Computed values

monoclinic cobalt monogermanide (No. 12), (100) facet, 5.7 Å thick; r2SCAN meta-GGA; electron work function 4.5 eV